PET-OMat-S (machine-learned potential) run on NiPd3SiGe3 in Pm finished: ΔEf = -0.41 eV per atom
DFT-PBEsol run on Hf2Ge in I4/mcm finished: density of states within about 0.2 eV of the Fermi energy = 0.407 states/eV per atom
r2SCAN+SOC run on MgCa2Ba in C2/m, Y replacing Ba, 1-in-8 replacement (remark: doubtful: it includes the strain energy of another functional's geometry) finished: substitution energy = 0.18 eV
DFT-r2SCAN run on Al3NiIr2Ti3 in P-62m, Si replacing Al, 1-in-9 replacement finished: substitution energy = -0.15 eV
DFT (LDA) run on In2SiS2Se in P-1 (remark: doubtful) finished: direction-averaged hole mass mh (harmonic mean) = 0.730 mₑ
DFT-PBEsol run on CoIrTi6 in I4/mmm, (100)-oriented surface, 4.3 Å thick film finished: calculated Eg = 0.00 eV
DFT-PBEsol run on Mo15Si2Sb10 in Cm, close dopant pair finished: density of states within about 0.4 eV of the Fermi energy = 0.578 states/eV per atom, pair interaction energy E_int (negative values indicate attraction) = -0.058 eV
DFT-r2SCAN run on CrW4V5 in P4/mmm, (101)-oriented surface, 11.8 Å thick film finished: avg. NN distance rNN = 2.535 Å, film thickness t from the outermost nuclear positions = 11.04 Å, shortest interatomic distance d_min = 2.307 Å
DFT-r2SCAN run on Au2CuMg4Ge in C2/m finished: density of states within about 0.4 eV of the Fermi energy = 0.265 states/eV per atom, energy relative to the composition-weighted average of Mg4Au3Ge and Mg4Cu3Ge in their R-3m forms = -6.010 meV atom⁻¹
DFT-r2SCAN run on Sc3BC3 in P4/mmm finished: density of states within about 0.4 eV of the Fermi energy = 0.231 states/eV per atom
DFT-r2SCAN run on MgLa3Zn4 in R-3m, (10-10) surface, 7.3 Å film finished: work function = 3.04 eV
DFT-HSE06 run on Ca8As5P in I-4, neutral Ca vacancy (site 2 of 2), cell size N_atoms = 28 finished: density of states within about 0.4 eV of the Fermi energy = 0.055 states/eV per atom
HSE12s run on V2CsS2O in P4/mmm, Fe replacing vanadium, 1-in-8 replacement finished: total spin magnetic moment of the cell = 0.993 Bohr magnetons, maximum spin magnetic moment on a single atom = 3.521 Bohr magnetons
DFT-HSE06 run on RhLa2Se in R-3m, (11-20)-oriented surface, 4.1 Å thick film (remark: doubtful: it includes the strain energy of another functional's geometry) finished: E_surf = 0.78 J/m²
BEEF-vdW run on AuPtHf2 in P21/m, (100)-oriented surface, 10.2 Å thick film finished: work function = 4.04 eV
DFT-HSE06 run on NiMoTi2 in P4/mmm, (110)-oriented surface, 6.6 Å thick film finished: calculated Eg = 0.00 eV
SCAN+rVV10 run on GaInTe3 in Cc, (010)-oriented surface, 12.8 Å thick film finished: ionization energy = 5.47 eV
DFT-PBEsol run on In2Te3 in Cm, As replacing Te (3-fold site), 1-in-21 replacement finished: calculated largest energy gap near the Fermi level = 0.216 eV, calculated HOMO-LUMO gap = 0.000 eV; vs measured: undoped In2Te3 (sphalerite, high-temperature, F-43m): band gap = 1.0 eV (298 K, approximate)
vdW-DF-C09 run on CdAg2SiS4 in Pmn21, Se replacing S (site 1 of 3), 1-in-16 replacement (remark: doubtful: it includes the strain energy of another functional's geometry) finished: substitution energy = 0.61 eV
BLYP run on MgSc2SnO6 in P-3m1, (10-10) surface, 11.6 Å film finished: calculated Eg^dir = 1.587 eV
DFT-HSE06 run on Au2Sr4N in I4/mmm, (100)-oriented surface, 7.6 Å thick film finished: work function = 2.48 eV
DFT-PBEsol run on GaZr2C in R-3m, (11-20)-oriented surface, 4.9 Å thick film finished: E_surf = 2.33 J/m²
rev-vdW-DF2 run on H4MnS2Cl2 in C2/m finished: maximum spin magnetic moment on a single atom = 4.396 Bohr magnetons
PBE0 run on Al3Ga5Se4S4 in P3m1 finished: calculated largest energy gap near the Fermi level = 2.332 eV, calculated HOMO-LUMO gap = 2.332 eV